| crystal | symmetry | case | theory | remark | result | experiment |
|---|---|---|---|---|---|---|
| gas-phase dissociative ionization e⁻ + Zr(NHMe)(NMe2)3 → Zr(NMe2)3⁺ + NHMe + 2 e⁻ | - | - | B2GP-PLYP-D3(BJ)//ωB97X-D3(BJ) | not checked against measurements | thermodynamic threshold energy at 0 K 9.10 eV | - |
| regular Al-O bond near the interface of Al2O3 on Si(001) | - | 1.8 Å into the amorphous Al2O3 from interface 1, the upper (001) face of Si against Al2O3, total charge 0, reaction: Al-O + H2O → Al-OH + H-O | r2SCAN | one path at one site in one model; an end point may not be fully relaxed; more than one step, with one saddle converged; not checked against measurements | energy at the top of the minimum-energy path relative to the unreacted neutral site and isolated H2O 0.36 eV | - |
| diamond cubic silicon | Fd-3m | Ni_i-Ga_Si, lowest-energy configuration for each charge state | HSE06 | - | minimum principal component of the elastic dipole tensor, charge state -1, Fermi level at the valence band maximum (positive for expansion) 3.8 eV; intermediate principal value of the elastic dipole tensor (positive = expansive) for charge state -1, Fermi level at the VBM 3.8 eV; largest principal elastic dipole component, q = -1, Fermi level referenced to and set at the VBM (positive sign for lattice dilation) 5.0 eV | - |
| amorphous oxide of In and Ga in the atomic ratio 1:5 | - | 60 Ga atoms, defect-free, melt-quenched sample 4 | r2SCAN | not checked against measurements; a learned potential made the glass | Ga 1s XPS binding energy shift from the all-Ga average (initial-state approximation, mean of the 36 sites coordinated to 4 O) 0.08 eV; Ga 1s XPS binding energy shift from the all-Ga average (initial-state approximation, mean of the 23 sites coordinated to 5 O) -0.12 eV | - |
| C2 adsorbed on the Ru/Si-terminated (110) facet of RuSi with CsCl-type structure at an Si precoverage of 14.4 per nm² | - | A = 0.97 nm² | r2SCAN+rVV10//rev-vdW-DF2 | the same calculation in rev-vdW-DF2 missed its lab check on clean surfaces | formation energy w.r.t. CH4(g) + H2(g) 4.35 eV; ΔΔE_ads vs. clean surface (positive = weaker binding) -0.42 eV | - |
| F out-diffusion at the stepped Ir(211) surface | - | 9.6 F/nm² adlayer (7/cell), weakest-bound atom, 2.15–4.3 Å deep → subsurface ≤ 2.15 Å deep, most stable site of each range, rest on the surface | BEEF-vdW + harmonic transition-state theory on rescaled rev-vdW-DF2 geometries and vibrations | not checked against measurements; the saddle leads to a state with a displaced host atom | decadic logarithm of the 200 °C rate coefficient in s⁻¹ 12.8; decadic logarithm of the 300 °C rate coefficient in s⁻¹ 12.9; decadic logarithm of the 400 °C rate coefficient in s⁻¹ 12.9 | - |
| amorphous oxide of In and Ga in the atomic ratio 2:1 | - | O atom (bonded to 1 In and 2 Ga; 2.95 Å from the defect) at interstitial H (charge +1; as a hydroxyl; nearest metals Ga at 2.2 Å, Ga at 2.5 Å, In at 2.7 Å, In at 2.8 Å and Ga at 2.8 Å) | LAK on r2SCAN geometries | such values missed their lab check; a learned potential made the glass | C_Q (e²qQ/h) of ¹⁷O 5.90 MHz | - |
| gas-phase reaction HfCp2Cl2 + Si(NH2)4 → Hf(NH2)Cp2Cl + SiCl(NH2)3 | - | second reactant: a molecular model of an amino group; surface modeled: silicon nitride | PBE0-D3(BJ)//ωB97X-D3(BJ) | not checked against measurements; part of the path wasn't followed, so the barrier may be higher | enthalpy barrier at 298 K with respect to the free reactants on the singlet potential energy surface 83.1 kJ/mol | - |
| Si27C18O45H54 model of porous organosilicate glass (SiCOH) with two methyls for every three silicon atoms | - | reaction Si-CH3 + HBr → Si-Br + CH4 of one molecule with one Si-CH3 bond, single typical site: bond length 1.84 Å, Si under attack with 3 O and 1 C neighbors, departing C with 3 H and 1 Si neighbors and angles to the bond of 110°, 111° and 112° | r2SCAN+rVV10 | the glass is a bond-switching model | ZPVE contribution to the reactant-complex energy (w.r.t. the infinitely separated molecule and glass) 0.05 eV; zero-point vibrational energy (ZPVE) correction to the saddle-point energy relative to the free molecule and the gas-free glass 0.10 eV; reaction zero-point correction ΔZPE (vs. free gas and empty glass, by-product outgassed) 0.08 eV | - |
| β-Si3N4(10-10) with NH2 and NH coverages of 4.5 and 4.5 nm⁻² | - | etch step (*N)3SiF + HCl(g) → (*N)2SiClF + *NH (HCl breaking the Si-N back bond), in-plane cell area of 1.32 nm² | HSE06-D3(BJ)//r2SCAN+rVV10 with a CCSD(T) cluster correction | not checked against measurements | energy of the product state with respect to the non-interacting reactants 0.58 eV | - |
| Pca2₁ Hf0.5Zr0.5O2 with 12.5% Gd on cation sites and 6.25% F on anion sites | - | zero external stress, single Hf14Zr14Gd4O60F4 SQS cell, concerted ferroelectric switching via tetragonal geometry | r2SCAN | the same calculation in r2SCAN+rVV10 missed its lab check; the tetragonal structure is distorted; real films switch at far lower fields | intrinsic coercive field from max. dE/dP along the path, forward switching 14.7 MV/cm; E_c (intrinsic, max. path slope, backward) 11.8 MV/cm | - |
| CuAu-I ordered InGaAs2 | P-4m2 | In_As, ordered phase of the alloy, minimum-energy defect configuration at each q | HSE06 | the spin is unsure; not checked against measurements | ε(+/0) − E_v 0.19 eV; rate of change with pressure of E_T − E_V for the (+1/0) level -32 meV/GPa; pressure coefficient of E_C − ε(+1/0) 136 meV/GPa | - |
| zinc blende ZnS | - | Ge_Zn, μ_tot(q = +2) = 0 μB, μ_tot(q = +1) = 1 μB | DD-r2SCAN | such values missed their lab check | 0 K emission peak width (FWHM) for capture of a CBM electron by the +2 charge state 0.40 eV; free-to-bound emission linewidth at 0 K (hole capture in charge state +1) 0.37 eV | - |
| beta-Ga2O3 | C2/m | Mg on Ga's site next to a vacancy of Ga, on the Ga site with 4 O neighbours at a mean 1.84 Å and the Ga site with 6 O neighbours at a mean 2.00 Å, net spin 2 μB at charge -2 and 1 μB at charge -3, in a metastable form at charge -2 | r2SCAN | the pair isn't bound at some charges; an unsure charge correction; its two charges lie on unlike sites | ΔQ (-2/-3) 2.55 amu^½ Å; largest single-atom relaxation between charge states -2 and -3 0.15 Å | - |
| an interstitial O2 molecule in amorphous In-Ga-Zn oxide (In:Ga:Zn = 5:1:3) | - | - | HSE06 (relaxed in HSE06) | a learned potential made the glass; not checked against measurements, and a related check on crystals missed | standard deviation of the transition level ε(0/-1) over void-adjacent sites 0.36 eV | - |
| bare Ta(110) substrate | - | ordered monolayer of the amine C6H7N (R-NH2 → RNH2*, R = phenyl), 4.35 molecules/nm², 2 per cell | optB88-vdW on rev-vdW-DF2 geometries | this kind of calculation missed its lab check; such changes were mostly too negative; noisy by about 0.05 eV; not every molecule is bonded to the surface; a ring has leant over, and binds through its carbons | work function shift relative to the uncoated surface -1.71 eV | - |
| amorphous oxide of In and Ga in the atomic ratio 1:1 | - | O atom (bonded to 1 In and 2 Ga; 2.72 Å from the defect) at an O vacancy holding one H (charge -1; as H on metal; the missing O was bonded to 1 In and 2 Ga; nearest metals Ga at 1.6 Å, Ga at 1.6 Å, In at 2.3 Å, In at 3.4 Å and Ga at 3.6 Å) | r2SCAN | such values missed their lab check; a learned potential made the glass; metals trap two of the electrons, and in HSE06 such forms are almost never as stable as charge +1 | C_Q (e²qQ/h) of ¹⁷O 6.11 MHz; η_Q 0.50 | - |
| wurtzite gallium nitride | - | Fe_Ga-Ca_Ga, charge +1, spin 5/2, about Cs symmetry, nucleus: Fe with 4 N at 1.83 to 1.94 Å, part of the defect and with the most spin | DD-PBE0 on HSE06 geometries | the ground state is unsure | spin density integrated over the atom's Voronoi cell 3.523 electrons | - |
| niobium | Im-3m | (110)[1-10] shear loading, all other σ_ij = 0 | RPBE | - | Cauchy shear stress τ under 1.4% shear deformation 0.78 GPa; Cauchy shear stress τ under 3.5% shear deformation 1.85 GPa | - |
| one Y atom on free-standing monolayer 1H-MoS2 with a vacancy of one Mo and all its six S neighbours | - | where it lands | r2SCAN+rVV10 | - | minimum Y–S separation 3.19 Å | - |
| palladium silicide | P-62m | migration of the Os interstitial | RPBE on r2SCAN geometries | not checked against measurements; the whole cell distorts, so it may depend on the cell's size | migration barrier within the (001) plane 2.14 eV; 3D migration barrier 2.96 eV; solution energy at the highest saddle point, relative to bulk Os 3.74 eV; migration barrier for purely interstitial diffusion, without occupying a host lattice site 2.80 eV | - |
| a Ga dangling bond (backed by three N) with added O near the interface of SiO2 on the polar faces of Al0.25Ga0.75N | - | 0.6 Å into the Al0.25Ga0.75N from interface 1, the metal face, (0001), of Al0.25Ga0.75N against SiO2 | HSE06 | one site in one model; a lower structure may be missing; the passivant also bonds to other atoms; the passivant doesn't stay bonded at the defect; the defect moves or rebonds away from this site; this method missed its lab check | (+1/-1) charge transition level above the VBM of Al0.25Ga0.75N 1.30 eV | - |
| bare amorphous InGaZnO4 | - | reaction AlMe2(OiPr) → AlMe(OiPr)* + Me* (dissociative adsorption), 1.16 nm² cell | r2SCAN+rVV10 | one patch of a glass that a learned potential made | energy of the slab's highest occupied state with respect to vacuum prior to reaction -7.24 eV; slab ε_LUMO referenced to the vacuum level (before reaction) -5.32 eV; Δμ_⊥ per cell (TS minus unreacted surface, positive toward vacuum) 0.36 e Å | - |
| tungsten(734) surface | Im-3m | vicinal to (211), no surface reconstruction | r2SCAN+rVV10 on rescaled PBEsol geometries | not checked against measurements | E_surf 4.2 J m⁻² | W (bcc, Im-3m): mean surface energy = 2.8 J/m² |